We ran HSE06 on r2SCAN geometries on a Ga atom (bonded to 4 O at 1.81 to 1.88 Å) (the higher in coupling of 2 such) in amorphous Ga-Zn oxide (Ga:Zn = 1:1) (defect-free, quenched sample 5) (remark: such values missed their lab check; a learned potential made the glass) and found that its C_Q(⁷¹Ga) is 15.6 MHz.